Calculated properties

Crystal, Symmetry, Functional, Heat of formation [eV/atom]
RbOs2O6, Fd-3m, optB86b-vdW, -1.4